Simulation summary

compound & system & functional & remark & magnitude of the energy change of the defect from one domain to the other [eV] \\
\hline
wurtzite AlN with Sr replacing Al at the 180° domain wall on (10$\bar{1}$0) & the zigzag inversion boundary IDB*, charge -1, one defect per 93 Å² of wall & r2SCAN+rVV10 & not checked against measurements; uncorrected for its images' field, which can attract the wall & 0.000 \\
O vacancy at the 180° domain wall on (010) in polar orthorhombic (Pca2₁) HfO$_2$ & with the tetragonal pattern kept and the polar layers in register, charge +2, defect at (0.25, 0.25, 0.25) of the non-polar parent's cell, 4-fold O site, one defect per 53 Å² of wall & LDA on r2SCAN+rVV10 geometries & not checked against measurements; uncorrected for its images' field, which can attract the wall & 0.000 \\
pair of Mg and Hf atoms, each substituting for Ga, at the 180° domain wall on the (10$\bar{1}$0) plane of wurtzite GaN & the zigzag inversion boundary IDB*, charge 0, defect at (0.333, 0.667, 0) and (-0.333, 0.333, -0.5) of the non-polar parent's cell, one defect per 99 Å² of wall & HSE06 on r2SCAN+rVV10 geometries & not checked against measurements & 0.023 \\
Sc in place of Zr at the 180° domain wall on (010) in polar orthorhombic (Pca21) ZrO2 & with the tetragonal pattern kept and the polar layers in register, charge -1, defect at (0, 0, 0) of the non-polar parent's cell, one defect per 54 Å² of wall & r2SCAN on r2SCAN+rVV10 geometries & not checked against measurements; uncorrected for its images' field, which can attract the wall & 0.000 \\